First-principles data

SG4 gives LiNbRuSi (F4̄3m, cubic) a polycrystalline Poisson's ratio ν (Hill average) of 0.286, an aggregate compressional wave velocity VP of 6.763 km/s, a speed of sound (shear waves, polycrystal) of 3.702 km/s and a ΘD (elastic) of 517.7 K.